Calculated properties

Calculations on Hf_Si near the HfO$_{2}$/Si(001) interface (0.4 Å into a-HfO$_{2}$ from interface 2 (lower Si(001)/a-HfO$_{2}$ interface), site bonded to 2 O and 2 Si) with HSE06 (remark: one site in one model; includes a wider rearrangement of the stack; this method missed its lab check; includes rebonding) yield a charge transition level above the Si VBM for 0 → +1, at the fixed geometry of the initial charge state of 0.08 eV, a reorganization energy in the final charge state, q = 0 → +1 of 0.32 eV and a mass-weighted displacement ΔQ between charge states +1 and 0 of 5.3 amu^½ Å. Calculations on O interstitial near the interface of SiO$_{2}$ on Si(001) at −1.5% biaxial strain (interface 1, 0.1 Å deep in Si, 2 bonded Si neighbours when charged 0, 2 when charged -2) with HSE06 (remark: one site in one model; one charge is only metastable; its rebonding leaves an atom further out short of a bond; this method missed its lab check; includes rebonding) yield a charge transition level above the Si VBM for -1 → 0, at the fixed geometry of the initial charge state of 0.07 eV, a reorganization energy in the final charge state, q = -1 → 0 of 3.57 eV and a mass-weighted displacement ΔQ between charge states 0 and -1 of 12.2 amu^½ Å. Calculations on an O vacancy near the interface of HfO$_{2}$/SiO$_{2}$ on the (110) surface of Si (1.2 Å past interface 1, in the a-SiO$_{2}$ film covering the top (110) face of Si, site's bonded neighbours: 2 Si) with HSE06 (remark: one site in one model; one charge is only metastable; the defect moves or rebonds away from this site; this method missed its lab check; includes rebonding) yield a charge transition level above the Si VBM for -1 → 0, at the fixed geometry of the initial charge state of 1.15 eV, a reorganization energy in the final charge state, q = -1 → 0 of 0.46 eV and a mass-weighted displacement ΔQ between charge states 0 and -1 of 10.0 amu^½ Å. Calculations on a Si vacancy near the Si$_{3}$N$_{4}$/Si(111) interface (depth 7.0 Å in Si (interface 1), site coordinated by 4 Si) with HSE06 (remark: one site in one model; this method missed its lab check) yield a charge transition level above the Si VBM for 0 → -1, at the fixed geometry of the initial charge state of 0.99 eV, a reorganization energy in the final charge state, q = 0 → -1 of 0.17 eV, a charge transition level above the Si VBM for -1 → 0, at the fixed geometry of the initial charge state of 0.60 eV, a reorganization energy in the final charge state, q = -1 → 0 of 0.22 eV and a mass-weighted displacement ΔQ between charge states 0 and -1 of 3.0 amu^½ Å.